Calculated properties

DFT (PBEsol) gives tetragonal MoRuAl in I4mm a density of electronic states g(E) within roughly 0.2 eV on either side of the Fermi level of 0.515 states/eV per atom, an average Fermi velocity of 4.390 10⁵ m/s, a G_VRH of 124.8 GPa, an E_Hill of 317.4 GPa, a C11 of 392.0 GPa and a C12 of 128.8 GPa.
PBEsol+SOC predicts that CrB-type TaB (-0.75% uniaxial strain along [001]) has a density of electronic states g(E) within roughly 0.2 eV on either side of the Fermi level of 0.209 states/eV per atom and an average Fermi velocity of 5.980 10⁵ m/s.
AM05 predicts that orthorhombic TiRu₂ in Cmcm has a density of electronic states g(E) within roughly 0.2 eV on either side of the Fermi level of 1.157 states/eV per atom.
r2SCAN meta-GGA predicts that monoclinic Ca₂HfVSb₄ in P2/m has a density of electronic states g(E) within roughly 0.2 eV on either side of the Fermi level of 0.434 states/eV per atom, a spin polarisation in the vicinity of the Fermi level of 49.96 % and a max. atomic spin moment ms of 2.169 μB.
r2SCAN meta-GGA gives orthorhombic Y₂Ga₃Al₃ in Pmmm a density of electronic states g(E) within roughly 0.2 eV on either side of the Fermi level of 0.364 states/eV per atom.
r2SCAN meta-GGA predicts that orthorhombic Sn₃SiGe₄ in Pmm2 has a density of electronic states g(E) within roughly 0.2 eV on either side of the Fermi level of 0.040 states/eV per atom.
HSE06 hybrid DFT gives hexagonal Mo₂P₃ in P-6m2 (+0.75% biaxial strain in the (0001) plane) a density of electronic states g(E) within roughly 0.2 eV on either side of the Fermi level of 0.148 states/eV per atom, a strain energy per atom of 1.702 meV atom⁻¹ and a mean in-plane stress σ∥ (positive = tensile) of 2.329 GPa.
HISS+SOC predicts that tetragonal TaTiN in P4/nmm has a density of electronic states g(E) within roughly 0.2 eV on either side of the Fermi level of 0.379 states/eV per atom.
r2SCAN meta-GGA gives cubic ZnPd₂Cu in Fm-3m (+1.6% biaxial strain in the (110) plane, other dimensions held) a density of electronic states g(E) within roughly 0.2 eV on either side of the Fermi level of 0.168 states/eV per atom, an average Fermi velocity of 9.907 10⁵ m/s, a strain energy per atom of 7.940 meV atom⁻¹ and a mean in-plane stress σ∥ (positive = tensile) of 5.593 GPa.
r2SCAN meta-GGA gives InScO2 in R-3m a density of electronic states g(E) within roughly 0.2 eV on either side of the Fermi level of 0.236 states/eV per atom and an average Fermi velocity of 3.750 10⁵ m/s.
optB88-vdW predicts that rhombohedral Y₂Pt₃Si in R-3m has a density of electronic states g(E) within roughly 0.2 eV on either side of the Fermi level of 0.413 states/eV per atom.
HSE12s gives rhombohedral LaPd₂Al in R-3m a density of electronic states g(E) within roughly 0.2 eV on either side of the Fermi level of 0.459 states/eV per atom and an average Fermi velocity of 6.238 10⁵ m/s.
DFT-LDA gives tetragonal YRh₂NiB in P4/mmm (+1% uniaxial strain along [100]) a density of electronic states g(E) within roughly 0.2 eV on either side of the Fermi level of 0.068 states/eV per atom.
r²SCAN+SOC gives RhAl2 in Cmcm a density of electronic states g(E) within roughly 0.2 eV on either side of the Fermi level of 0.258 states/eV per atom.
r2SCAN meta-GGA predicts that orthorhombic WSi₃C₄ in Amm2 (-4.5% biaxial strain in the (001) plane, other dimensions held) has a density of electronic states g(E) within roughly 0.2 eV on either side of the Fermi level of 0.205 states/eV per atom, a strain energy per atom of 78.21 meV atom⁻¹ and a mean in-plane stress σ∥ (positive = tensile) of -27.57 GPa.
r2SCAN meta-GGA predicts that orthorhombic LaNi₂Si in Pmmn has a density of electronic states g(E) within roughly 0.2 eV on either side of the Fermi level of 0.856 states/eV per atom.
DFT-LDA predicts that tetragonal Zr₂TiPt in P4/mmm has a density of electronic states g(E) within roughly 0.2 eV on either side of the Fermi level of 0.941 states/eV per atom, an average Fermi velocity of 3.312 10⁵ m/s, a G_VRH of 51.65 GPa, an E_Hill of 139.0 GPa, a C11 of 204.9 GPa and a C12 of 141.2 GPa.
DFT (PBEsol) predicts that Cr3Si-type V₃Pt has a density of electronic states g(E) within roughly 0.2 eV on either side of the Fermi level of 1.424 states/eV per atom.
vdW-DF-cx predicts that orthorhombic Sc₃As₂S in Immm (-3% biaxial strain in the (100) plane) (remark: doubtful: the average over energy may be far from the value at the Fermi level itself, and can even change the other way) has a density of electronic states g(E) within roughly 0.2 eV on either side of the Fermi level of 0.300 states/eV per atom.
r²SCAN+SOC predicts that tetragonal MgYSn₂ in P4/mmm has a density of electronic states g(E) within roughly 0.2 eV on either side of the Fermi level of 0.433 states/eV per atom and an average Fermi velocity of 7.381 10⁵ m/s.
DFT-LDA gives tetragonal In₄GeS₃ in I4/mmm (+2% uniaxial strain along [100], other dimensions held) a density of electronic states g(E) within roughly 0.2 eV on either side of the Fermi level of 0.258 states/eV per atom.
r2SCAN meta-GGA predicts that orthorhombic Ta₂SiGe in Amm2 has a density of electronic states g(E) within roughly 0.2 eV on either side of the Fermi level of 0.554 states/eV per atom, an unscreened plasma energy averaged over polarisation directions of 5.426 eV and a direction-averaged resistivity scaling figure of merit (ρ0λ) of 9.821 10⁻¹⁶ Ω m².
r2SCAN meta-GGA gives hexagonal Pd₅In in P-62m a density of electronic states g(E) within roughly 0.2 eV on either side of the Fermi level of 0.687 states/eV per atom, an unscreened plasma energy averaged over polarisation directions of 4.867 eV, an ωp (basal plane) of 5.146 eV, a c-axis unscreened plasma energy of 4.253 eV, a direction-averaged resistivity scaling figure of merit (ρ0λ) of 10.79 10⁻¹⁶ Ω m² and a (ρλ)_ab of 9.441 10⁻¹⁶ Ω m².
DFT-LDA gives CdAg5 in P4/mmm a density of electronic states g(E) within roughly 0.2 eV on either side of the Fermi level of 0.278 states/eV per atom.